Calculated properties

When the complex of PtH2(CO)2 with AlH2(CH3) formed when PtH(CH3)(CO)2 and AlH3 exchange ligands in the gas phase (singlet) is calculated with PW6B95-D3(BJ)//ωB97X-D3(BJ) (remark: not checked against measurements), the relative enthalpy at 298 K (vs. separated reactants) is -119.6 kJ mol⁻¹.
We ran PW6B95-D3(BJ)//ωB97X-D3(BJ) on the reactant complex of the gas-phase abstraction Ir(EtCp)(CO)2 + Cl → Ir(cyclo[C(CH2CH2)CHCHCHCH])(CO)2 + HCl (doublet) (remark: not checked against measurements) and found that its relative enthalpy at 298 K (vs. separated reactants) is -138.9 kJ mol⁻¹.